formula; space group; system; method; remark; result; experiment
MgCd3; Pmmn; -; DFT-PBEsol; -; "reflectivity at 589 nm 86.64 %; 589 nm extinction coefficient 5.918; index of refraction n for 193 nm light 0.099; 193 nm extinction coefficient 1.488"; -
MgNiO₂; P4/mmm; -; DFT-PBEsol; doubtful; atomic volume 8.9 A^3/atom; -
Ag₂CdS₂Se₂Si; C2; (001) plane strained biaxially by +0.8%; DFT-PBEsol; -; "onset energy of strong light absorption (abs. coeff. 10/μm) 2.263 eV; reflectivity at 589 nm 27.46 %; index of refraction n for 589 nm light 3.153; 589 nm extinction coefficient 0.372; index of refraction n for 193 nm light 2.119; 193 nm extinction coefficient 1.822"; -
hexagonal hafnium diboride; -; under uniaxial strain of +3% in the [11̄00] direction, other dimensions fixed; hybrid DFT (HSE06); -; calculated band gap Eg 0.00 eV; unstrained HfB2 (P6/mmm): band gap 0 eV (a metal, no gap)